DFT results

a-HfO$_{2}$ (6.7 OH/nm²), methoxo(methyl)bis(methylcyclopentadienyl)hafnium adsorbed on a full inhibitor layer of acetic acid (bound by AcOH + OH* → C2H3O2* + H2O; 6.7 per nm²), less one molecule per cell,, in-plane cell area 1.19 nm² by transition-state theory on r2SCAN+rVV10 (remark: not checked against measurements; one patch of a glass that a learned potential made; with estimated vibrations) → Arrhenius activation energy of molecular desorption (250 °C) 0.63 eV, log10 of the prefactor of molecular desorption in s⁻¹ (250 °C) 18.8, log10 of the rate constant of molecular desorption in s⁻¹ (150 °C) 11.2, log10 of the rate constant of molecular desorption in s⁻¹ (250 °C) 12.6
amorphous indium gallium zinc oxide with an atomic ratio of In:Ga:Zn = 1:1:4, Ga atom (bonded to 4 O; 3.45 Å from the defect) at interstitial H (charge -1; as H on metal; nearest metals Ga at 1.6 Å, Zn at 2.6 Å, Zn at 2.9 Å, Zn at 3.0 Å and Zn at 3.0 Å) by DFT-r2SCAN (remark: not checked against measurements; a learned potential made the glass; usually not the lowest form at this charge; without the cell's charged background, about 0.2 eV higher per unit of positive charge; with the core hole its sign may differ) → initial-state Ga 1s binding-energy shift (relative to its element's mean in the defect-free film) 0.10 eV, initial-state Ga 1s binding-energy shift (relative to the same atom without the defect) 0.02 eV
gas-phase dissociative ionization e⁻ + B(OiPr)2 → B(OiPr) + OiPr⁺ (rearranged) + 2 e⁻ by r2SCAN-D4//ωB97X-D3(BJ) (remark: not checked against measurements) → thermochemical threshold energy at 0 K 9.53 eV
isolated neutral Ti–Zn atom pair, in the lowest electronic state located by scalar-relativistic r2SCAN → highest occupied orbital energy (0.2 Å apart) -3.93 eV, highest occupied orbital energy (0.25 Å apart) -5.60 eV, highest occupied orbital energy (0.3 Å apart) -5.69 eV, highest occupied orbital energy (0.35 Å apart) -4.17 eV, highest occupied orbital energy (0.4 Å apart) -4.50 eV, highest occupied orbital energy (0.45 Å apart) -5.29 eV
amorphous Ga-Zn oxide (Ga:Zn = 1:5), Zn atom (bonded to 4 O; 2.60 Å from the defect) at interstitial H (charge -1; as a hydroxyl; nearest metals Zn at 2.5 Å, Zn at 2.5 Å, Zn at 2.6 Å, Zn at 2.6 Å and Zn at 3.1 Å) by LAK on r2SCAN geometries (remark: such values missed their lab check; a learned potential made the glass; metals trap two of the electrons, and in HSE06 such forms are almost never as stable as charge +1; includes a lasting rearrangement of the glass) → quadrupole coupling C_Q of ⁶⁷Zn 29.0 MHz
low-density non-crystalline InGaZnO$_{4}$ (mass density 4.75 g/cm³), Zn atom (bonded to 4 O; 3.94 Å from the defect) at an O vacancy holding one H (charge -1; as H on metal; the missing O was bonded to 2 In and 1 Ga; nearest metals Ga at 1.7 Å, In at 2.6 Å, Ga at 3.2 Å, Zn at 3.3 Å and In at 3.5 Å) by LAK on r2SCAN geometries (remark: such values missed their lab check; a learned potential made the glass; it may ionize in a larger cell; metals trap two of the electrons, and in HSE06 such forms are almost never as stable as charge +1) → quadrupole coupling C_Q of ⁶⁷Zn 29.5 MHz
amorphous indium gallium zinc oxide with an atomic ratio of In:Ga:Zn = 1:1:2, In atom (bonded to 4 O and 1 H; to 5 O without the defect; 1.90 Å from the defect) at an O vacancy holding two H (charge +2; as one H on metal and a hydroxyl; the missing O was bonded to 1 In and 3 Zn; nearest metals Zn at 2.0 Å, Zn at 2.0 Å, In at 2.1 Å, Zn at 2.4 Å and Zn at 3.6 Å) by LAK on r2SCAN geometries (remark: such values missed their lab check, which had only other elements; a learned potential made the glass) → quadrupole coupling C_Q of ¹¹⁵In 192 MHz
CH$_{3}$C(CH$_{2}$)N* → CH$_{3}$C(CH)N* + H* on Mo(111) by harmonic transition-state theory on rev-vdW-DF2 (remark: this method missed its lab check on barriers) → log10 of the forward rate constant in s⁻¹ (200 °C) 11.3, log10 of the forward rate constant in s⁻¹ (300 °C) 11.6, log10 of the forward rate constant in s⁻¹ (400 °C) 11.9, log10 of the backward rate constant in s⁻¹ (300 °C, per site at unit coverages) 5.0
Cu5/(NH$_{2}$ + H)/Si(100)-(2×1) (one pair on each dimer, all NH$_{2}$ on the same side of the row), putative global minimum, unreacted with the surface by r2SCAN+rVV10 (remark: this method missed its lab check; may include a change of the surface itself; an atom lies within the surface; rests on an intact structure that is metastable against reacting with the surface) → energy per atom relative to the bulk metal 1.15 eV, binding energy per atom against free atoms (positive if bound) 2.99 eV, energy to split into adsorbed clusters of 3 and 2 atoms 0.93 eV
In-Zn-O in the amorphous phase (In:Zn at. ratio 1:1), 12 non-hydroxyl O atoms (those within 4 Å of the defect) at interstitial H (charge +1; as a hydroxyl; nearest metals Zn at 2.4 Å, In at 2.5 Å, Zn at 2.6 Å, In at 2.6 Å and In at 2.7 Å) by DFT-r2SCAN (remark: not checked against measurements; a learned potential made the glass; without the cell's charged background, about 0.2 eV higher per unit of positive charge) → mean initial-state O 1s binding-energy shift (relative to the same atoms without the defect) 0.02 eV
gaseous CH2Ph, name: benzyl radical by ωB97X-D3(BJ) → Hirshfeld charge on the CH2 group 0.01 e, Hirshfeld charge on the C atom that bears no H -0.03 e, least positive Hirshfeld charge on one CH group 0.00 e, most positive Hirshfeld charge on one CH group 0.01 e, Hirshfeld spin population on the CH2 group 0.62, Hirshfeld spin population on the C atom that bears no H -0.03
O-covered TiN(111) (1 ML O in the sites the next N layer would occupy), 1/3 of the O carrying H, tetrakis(dimethylamido)hafnium adsorbed on a full inhibitor layer of trimethoxy(propyl)silane (bound by Si(nPr)(OMe)3 + H* → SiC5H13O2* + CH4O; 1.8 per nm²), in-plane cell area 1.62 nm² by transition-state theory on rev-vdW-DF2//r2SCAN+rVV10 (remark: not checked against measurements; with estimated vibrations) → Arrhenius activation energy of molecular desorption (250 °C) 0.68 eV, log10 of the rate constant of molecular desorption in s⁻¹ (150 °C) 10.9, log10 of the rate constant of molecular desorption in s⁻¹ (250 °C) 12.5
Re$_{2}$Al (space group I4/mmm, tetragonal), Re on the Al site by RPBE + dilute-defect thermodynamics (remark: not checked against measurements) → effective formation energy at low temperature (stoichiometric crystal) 1.30 eV
the gas-phase ion-pair formation e⁻ + HfF2(NH3) → HfF2⁻ + NH3⁺ + e⁻ by ωB97M-V//ωB97X-D3(BJ) (remark: not checked against measurements; the spin-orbit correction may lower a closed shell slightly too much) → thermochemical threshold energy at 0 K 10.18 eV
amorphous Si3N4 with 4.3 NH2 and 4.3 NH per nm², reaction N-H* + SiH(NMe2)3 → N-Si(NMe2)3* + H2 (SiH(NMe2)3 = tris(dimethylamino)silane), 1.16 nm² cell, gas at 10 Pa by transition-state theory on rev-vdW-DF2//r2SCAN+rVV10 (remark: this method missed its lab check on sticking probabilities; its edge-sharing tetrahedra may be unusually reactive; one patch of a glass that a learned potential made; the adsorbed and transition states count from slightly different forms of the surface; the slab has a lower form; with estimated vibrations) → log10 of the net rate per site in s⁻¹, ignoring competing reactions (150 °C) -15.6, log10 of the net rate per site in s⁻¹, ignoring competing reactions (250 °C) -13.1, log10 of the net rate per site in s⁻¹, ignoring competing reactions (350 °C) -11.4, log10 of the net rate per site in s⁻¹, ignoring competing reactions (450 °C) -10.2
the reaction H2* → 2 H* on Rh(111) precovered with 2.5 acac per nm², 1.57 nm² cell, acac: acetylacetonate by rev-vdW-DF2 (remark: not checked against measurements) → reaction energy (each species adsorbed separately) -0.29 eV
B-Ta$_{2}$O$_{5}$, substitutional Ti on the Ta site by DFT-r2SCAN → Bader charge of the Ti atom (defect charge -1) 2.36 e, Bader charge of the Ti atom (defect charge -2) 2.17 e
gas-phase reaction Si(OMe)3(OtBu) → Si(OH)(OMe)3 + Me2C=CH2 by CCSD(T)//PBE0-D3(BJ) (remark: not checked against measurements) → activation enthalpy at 298 K (one step) 237.2 kJ/mol
polar orthorhombic (Pca21) ZrO2 with Mg on 3.12% of the cation sites and compensating vacancies on 1.56% of the O sites, (111) film at +3% biaxial strain, one quasi-random Zr31MgO63 cell by r2SCAN+rVV10 (remark: the polar phase is strongly distorted) → volume per cation site 34.93 Å³, mean polar displacement of the anions from their fluorite sites 0.217 Å, mean in-plane stress (positive if tensile) 7.8 GPa
tetragonal PbTiO$_{3}$ (space group P4mm, tetragonal), Cl in an interstitial position, chemical potentials referenced to the elemental phases by rev-vdW-DF2 with HSE06 band edges (remark: a lower state may be missing; the guest may have taken a host atom's site; not checked against measurements) → formation energy with Fermi level in mid gap 1.94 eV, most stable charge with Fermi level in mid gap -1 e
dissociative electron capture by HF to give F + H⁻ in the gas phase by CCSD(T)//ωB97X-D3(BJ) (remark: not checked against measurements) → thermochemical threshold energy at 0 K 5.08 eV
reaction MoF$_{4}$Cl$_{2}$(g) + e⁻ → MoF$_{4}$Cl⁺(g) + Cl(g) + 2e⁻ by r2SCAN-D4//ωB97X-D3(BJ) (remark: not checked against measurements) → thermochemical threshold energy at 0 K 11.67 eV
gaseous Al(NCO)3⁺, doublet, cation of: tris(isocyanato)aluminium by ωB97X-D3(BJ) → zero-point energy 1.103 eV
PtSn4-type IrSn$_{4}$, relaxed using the r2SCAN functional, c the shortest axis and b the longest by r2SCAN with spin–orbit coupling → ballistic conductance per area (across the (111) plane) 0.371 ×10¹⁵ S/m²
CO(ads) on CoSi$_{2}$(110), mixed Co–Si termination, slab cell with a surface area of 1.21 nm² by RPBE//rev-vdW-DF2 (remark: not checked against measurements; a forced packing, past saturation) → mean adsorption energy per adsorbate (negative if bound) (11.5 per nm²) -0.56 eV
amorphous indium gallium zinc oxide with an atomic ratio of In:Ga:Zn = 3:2:1, Ga atom (neighbours O at 1.84, 1.87 and 1.87 Å; nearest metal Ga at 3.17 Å; 1.9 Å from the defect) with the most spin in its sphere at an O vacancy (charge +1; the missing O was bonded to 1 In, 1 Ga and 1 Zn; nearest metals Ga at 1.9 Å, Zn at 2.5 Å, In at 2.6 Å, In at 3.1 Å and Ga at 3.4 Å) by HSE06 on r2SCAN geometries (remark: not checked against measurements; a learned potential made the glass; it may ionize in a larger cell; this method's Ga and In couplings were 30 to 70% too small in two measured radicals; the isotropic part lacks core polarization; this form is never the stable one in HSE06) → isotropic ⁶⁹Ga hyperfine coupling 2580 MHz, principal ⁶⁹Ga hyperfine value (smallest in size) 2506 MHz, principal ⁶⁹Ga hyperfine value (middle in size) 2508 MHz, principal ⁶⁹Ga hyperfine value (largest in size) 2725 MHz
gaseous MgMe(NH2), name: amido(methyl)magnesium by r2SCAN-D4//ωB97X-D3(BJ) (remark: not checked against measurements) → vertical ionization energy 8.32 eV, adiabatic ionization energy 8.25 eV
surface dissociation step NHNH(ad) → 2 NH(ad) on copper(111) by optB88-vdW//rev-vdW-DF2 (remark: the same calculation in rev-vdW-DF2 missed its lab check) → activation barrier from the adsorbed reactant 0.69 eV, energy of the transition state relative to the gas-phase reactant -0.22 eV
gaseous Si2Cl6⁻, doublet, anion of: hexachlorodisilane (HCDS) by ωB97X-D3(BJ) → Si-Si distance 2.384 Å, shortest Si-Cl distance (center to ligand) 2.092 Å, longest Si-Cl distance (center to ligand) 2.146 Å, smallest Cl-Si-Cl angle (at the central atom) 101 degrees, largest Cl-Si-Cl angle (at the central atom) 105 degrees, smallest Cl-Si-Si angle (at the central atom) 102 degrees
interstitial O in amorphous In-Ga-Zn oxide (In:Ga:Zn = 5:1:3), at a site where it rests at charge 0 as a peroxide ion, with O bonded to Ga at 2.03 Å, Zn at 2.14 Å, In at 2.37 Å, and O bonded to Zn at 2.13 Å, Zn at 2.21 Å, In at 2.31 Å by HSE06 (relaxed in HSE06) (remark: a learned potential made the glass; not checked against measurements, and a related check on crystals missed; one site in one model) → transition level below conduction band (0/-1) 0.38 eV, transition level below conduction band (-1/-2) 0.95 eV, transition level above valence band (0/-2) 1.57 eV, transition level above valence band (0/-1) 1.85 eV, transition level above valence band (-1/-2) 1.28 eV
the reaction Ni(CH2CHCH2)(Cp)* + O* → Ni(CH2CHCH)(Cp)* + OH* on Ni(111) by RPBE//rev-vdW-DF2 → activation barrier from the separately adsorbed reactants 0.94 eV
an isolated pair of neutral Ca and Xe atoms, lowest electronic state found, spin-unrestricted by scalar-relativistic r2SCAN → net number of unpaired spins (3.75 Å apart) 0.00, net number of unpaired spins (4 Å apart) 0.00, net number of unpaired spins (4.4 Å apart) 0.00